Computed values

rutile VO$_{2}$ in P4$_{2}$/mnm, #136 by DFT-PBEsol -> density of states within about 0.2 eV of the Fermi level 0.498 states/eV per atom, spin polarisation near the Fermi level 86.74 %, largest spin moment on one atom 1.001 μB
HfGeO$_{4}$ in Cmmm, #65 by DFT (LDA) -> formation energy -2.86 eV per atom